We ran HSE06 on BCP₂Ru₄Y₂ in C2/m, No. 12 and found that its calculated band gap is 0.0 eV.